Computed values

PBEsol with ACBN0's U's run on As3 Ga5 Te3 [Pmm2] finished: calculated Eg (ACBN0) = 0.00 eV